Calculated properties

amorphous Ga-Zn oxide (Ga:Zn = 1:5), Ga atom (neighbours O at 1.83, 1.84, 1.89 and 1.90 Å; nearest metal Zn at 2.78 Å; 2.92 Å from the defect) at an O vacancy (charge +2; the missing O was bonded to 1 Ga and 2 Zn; nearest metals Zn at 1.8 Å, Zn at 1.8 Å, Ga at 2.9 Å, Zn at 3.1 Å and Zn at 3.5 Å) by r2SCAN ΔSCF (remark: not checked against measurements; a learned potential made the glass; without the cell's charged background, about 0.2 eV higher per unit of positive charge) → Ga 2p core-level binding energy shift relative to the Ga average in the defect-free film 0.58 eV